When P63mc 4H-SiC with 2.78% Tl occupancy of the C sublattice (1.3×10²¹ cm⁻³) (periodic neutral impurity centers of 3m symmetry, hexagonal site with a first shell of 4 Si, pristine r2SCAN lattice vectors, non-SOC calculation) is calculated with HSE06 on r²SCAN geometries (remark: not checked against measurements; another form is close in energy, and other methods may prefer it), the calculated mean energy of the third-lowest minority-spin impurity band in the gap (above the valence band edge) is 2.62 eV, the calculated bottom of the third-lowest minority-spin impurity band in the gap (above the valence band edge) is 2.52 eV, the calculated top of the third-lowest minority-spin impurity band in the gap (above the valence band edge) is 2.86 eV, the filling of the third-lowest minority-spin impurity band in the gap is 25 %, the share on Tl of the third-lowest minority-spin impurity band in the gap is 30 % and the share on Tl's neighbors of the third-lowest minority-spin impurity band in the gap is 26 %.